Calculated properties

InAl3C3 (P-6m2), Pb dopant on an In site (Pb_{In}), 1 out of 4 by vdW-DF-C09 (remark: doubtful: it includes the strain energy of another functional's geometry) → ΔE_sub 0.62 eV
WMoS3Se (Cm), Fe dopant on a Mo site (Fe_{Mo}) (next to 5 S and 1 Se), 1 out of 4 by r²SCAN+D3(BJ) → ΔE_sub 3.14 eV
MoGeSi (I4mm), Sb dopant on a Ge site (Sb_{Ge}), 1 out of 9 by PBE (remark: doubtful: it includes the strain energy of another functional's geometry) → ΔE_sub 1.26 eV
GaB5As6 (Cm), Se dopant on an As site (Se_{As}) (site 5 of 6), 1 out of 18 by LDA (remark: doubtful: it includes the strain energy of another functional's geometry) → ΔE_sub 1.38 eV